With DFT (LDA), we obtain for NpAsTe (space group P4/nmm) (+2% uniaxial strain along [001]) a net magnetic moment μ of 1.19 Bohr magnetons per atom.
With hybrid DFT (HSE06), we obtain for Cs₂VCl₅Br (space group I4mm) a net magnetic moment μ of 0.11 Bohr magnetons per atom.
With DFT (LDA), we obtain for Pt4CoRhCu8 (space group P2/m) a net magnetic moment μ of 0.14 Bohr magnetons per atom.
Calculations on Ba2LuRuO6 (space group Fm-3m) (started as Fm-3m) with DFT-PBEsol yield a net magnetic moment μ of 0.29 Bohr magnetons per atom.
With OFR2, we obtain for Pt2NiZn (space group I4/mmm) (spins ferromagnetic) a net magnetic moment μ of 0.30 Bohr magnetons per atom.
Calculations on Ni5Co2Sn (space group I4/mmm) with WC yield a net magnetic moment μ of 0.65 Bohr magnetons per atom.
With HSE12, we obtain for rutile VO₂ (-0.75% uniaxial strain along [110]) a net magnetic moment μ of 0.33 Bohr magnetons per atom.
Calculations on SmFeSi (space group P4/nmm) with DFT-PBEsol yield a net magnetic moment μ of 1.97 Bohr magnetons per atom. Experiment gives it a saturation moment per atom of 0.1 μB (PbFCl type).